Calculated properties

Task: estimate the r2SCAN meta-GGA result for CuN₈Ti₄Zn₃ (P1, No. 1).
Answer: net magnetization 0.00 Bohr magnetons per atom

Task: estimate the HSE06 hybrid DFT result for Cl₈Gd₄H₃Li (Pm, No. 6).
Answer: calculated band gap 1.32 eV

Q: What does HSE06 hybrid DFT give for La₂O₁₁Th₄ (Cm, No. 8)?
A: The calculated band gap is 4.92 eV.

Q: What does r2SCAN meta-GGA give for LiMoS₄Ti (Imma, No. 74)?
A: The formation enthalpy is -1.23 eV per atom.